DFT results

We ran PET-OMat-S (machine-learned potential) on Hg$_5$MgS$_3$Se$_3$ in P3m1 and found that its E$_{form}$ is -0.34 eV per atom.